Computed values

Crystal & Space group & Case & Method & Result & experimental value \\
\hline
Sc4In3N7 & C2/m & - & DFT-PBE & lattice parameter a 10.30 angstrom; b-axis lattice constant 4.598 angstrom; unit cell dimension c 7.271 angstrom; mass density 6.071 g/cm³; mean nearest-neighbour (NN) spacing 2.244 angstrom; lattice angle β of the conventional cell 98.48 ° & - \\
ZrTiSe$_{4}$ (zirconium titanium selenide) & #10 & -0.75% (100) biaxial strain & PBE+D3(BJ) & E$_{strained}$ − E$_{unstrained}$ 1.147 meV per atom; average in-plane normal stress (+ tensile, − compressive) -0.983 GPa & - \\
cubic double perovskite Ba$_{2}$BiTaO$_{6}$ & - & - & DFT-PBE & conduction-band effective mass 0.68 mₑ & - \\
GeO & #129 & P = 1.5 GPa & DFT (LDA) & lowest zone-center optical phonon frequency (negative if imaginary) 134.6 1/cm & - \\
In & #64 & - & DFT-PBE & electronic DOS in a window of about ±0.4 eV centered on the Fermi energy 0.299 states/eV per atom & - \\
PrTiO$_{3}$ (praseodymium titanium oxide) & #167 & +1% (0001) biaxial strain & DFT-PBE & net spin moment 0.50 Bohr magnetons per atom & unstrained PrTiO3 (phase not stated): saturation moment per atom 0.1 μB (4.2 K, net moment of non-collinear magnetic structure, magnetization) \\
InGa2P2As & Imm2 & -1.2% uniaxial strain along [100] & GFN1-xTB (tight binding) & mean atomic volume 23.6 A^3/atom & - \\
W$_{2}$Mo$_{2}$SeTe$_{7}$ & #156 & - & vdW-DF-cx & direction-averaged hole mass m$_{h}$ (harmonic mean) 1.297 mₑ & - \\